Computed values

With DFT (PBEsol), we obtain for a (100) film of Ca2Ir2In (about 10 Å thick (on the ordered crystal's own axes), with Ba for the outermost Ca) an average nearest-neighbour interatomic distance of 2.686 angstrom, a height difference Δz between the highest and lowest atoms of 10.29 angstrom and a separation between a replacement atom and the closest atom in the rest of the thin film of 3.074 angstrom.

Calculations on an ordered SrZnGe0.5Sn0.5(11-20) slab (space group P-6m2) (d_slab = 6.7 Å) with r2SCAN meta-GGA yield an average nearest-neighbour interatomic distance of 2.748 angstrom, a geometric slab thickness excluding atomic radii of 5.109 angstrom and a shortest nearest-neighbor distance of 2.420 angstrom.